Simulation summary

N3Sc2Y (space group P21/m), neutral yttrium monovacancy, calculated in a cell of 24 atoms by LDA → calculated width of the largest electronic gap close to E_F 0.557 eV, calculated occupied-unoccupied gap 0.000 eV
CuO4Ru (space group Pnc2), iron substitutional on ruthenium, 1-in-4 replacement by PBEsol+DMFT → maximum PM-phase persistent d-shell moment 2.737 Bohr magnetons, instantaneous d-shell moment (maximum over sites) 3.061 Bohr magnetons
In2Rh2Sn, (10-10) slab, ≈8-Å-thick layer with the outermost In substituted by Ga, indices in the ordered crystal's lattice basis by r²SCAN → WF 4.59 eV
Cs2Sn2Cl5I (space group Amm2), Se substituting for Cl (site 1 of 3), 1 in 20 by HSE → calculated occupied-unoccupied gap 0.000 eV
AuHf4N2Sn (space group P-6m2), neutral hafnium-on-gold antisite, calculated in a cell of 32 atoms by r²SCAN → D(E) averaged from about 0.4 eV below to about 0.4 eV above E_F 0.411 states/eV per atom
AlMgY (space group P31m), germanium substitutional on aluminum (next to 3 Mg and 6 Y), 1-in-9 replacement by GGA-PBEsol → D(E) averaged from about 0.4 eV below to about 0.4 eV above E_F 0.452 states/eV per atom
ferroelectric LN, silver substitutional on lithium, 1-in-8 replacement by HSE (remark: doubtful: it includes the strain energy of another functional's geometry) → substitution energy E_sub 4.14 eV
PtV7 (space group Im-3m), palladium substitutional on platinum, 1-in-4 replacement by GGA-PBEsol → D(E) averaged from about 0.4 eV below to about 0.4 eV above E_F 1.169 states/eV per atom
GeO8Ti3 (space group Cmmm), neutral titanium monovacancy (site 2 of 2), calculated in a cell of 24 atoms by r²SCAN → total spin moment per cell 3.996 Bohr magnetons, maximum local spin moment 0.816 Bohr magnetons
Au2CaMg4(0 0 1) surface (space group P42/mnm), 8.9 Å slab by GGA-PBEsol → WF 3.58 eV
C2TiZr2 (space group C2/m) by r²SCAN → mean atomic volume 14.6 Å3/atom
Ti2FeAl3 (space group P63/mmc), (10-10) surface, 8.7 Å film by HSE → magnetic moment 0.56 μB per atom
Hf5Te4 (space group I4/m), strontium substitutional on hafnium (13-fold site), 1-in-15 replacement by r²SCAN → a 10.85 Å, c 3.865 Å, mean dopant-site bond length (CN = 13) 3.409 Å, relative change in volume per atom 4.369 %
K2Te3 (potassium tritelluride) (space group Pnma), sulfur substitutional on tellurium (6-fold site), 1-in-24 replacement by GGA-PBEsol → substitution energy E_sub 0.15 eV
Au4La3Sn2(0 1 0) surface (space group C2/m), 9.4 Å slab by HSE03 → WF 3.54 eV
Co2CuPt2(0 1 0) surface (space group Imm2), 5.4 Å slab by r²SCAN → magnetic moment 0.96 μB per atom
ordered Hf0.8Zr0.2C(1 1 0) surface (space group I4/mmm), 6.9 Å slab by HSE → calculated bandgap 0.00 eV
IrBiTe (space group P213), (001) surface, 16.3 Å film by r²SCAN+SOC (remark: doubtful: it includes the strain energy of another functional's geometry) → specific surface energy 0.88 J/m2
F2O6P2Ti (space group P-3), silicon substitutional on phosphorus, 1-in-6 replacement by r²SCAN+D3(BJ) (remark: doubtful: the moment doesn't fit the electron count, so bands are partly filled on this k-mesh) → total spin moment per cell 0.776 Bohr magnetons, maximum local spin moment 0.047 Bohr magnetons
H3ILiN (space group P21), nickel substitutional on lithium, 1-in-12 replacement by LDA+U → total spin moment per cell 1 Bohr magnetons, maximum local spin moment 0.944 Bohr magnetons
Ti5Si (space group R32), (10-10) surface, 7.2 Å film by LDA → D(E) averaged from about 0.2 eV below to about 0.2 eV above E_F 1.391 states/eV per atom
Ag2Ti3VZr6 (space group I4mm) by GGA-PBEsol → D(E) averaged from about 0.4 eV below to about 0.4 eV above E_F 1.198 states/eV per atom, DOS spin polarization near E_F 0.89 %
N5ScZr4(1 1 0) surface (space group I4/m), 15.2 Å slab by r²SCAN → avg. NN distance r_NN 2.198 Å, film thickness t from the outermost nuclear positions 14.19 Å, shortest interatomic distance 2.061 Å
FePt (iron platinum) (space group C2/m), (1 0 0) surface, 8.6 Å slab by GGA-PBEsol → WF 5.17 eV